DFT results

- Pd2MnNiO4 (space group P2/m): DFT-PBEsol Mn-site bond length averaged over the 6 nearest neighbours 1.914 angstrom
- La2MnAlO6 (space group C2/m): DFT-PBEsol Mn-site bond length averaged over the 6 nearest neighbours 1.987 angstrom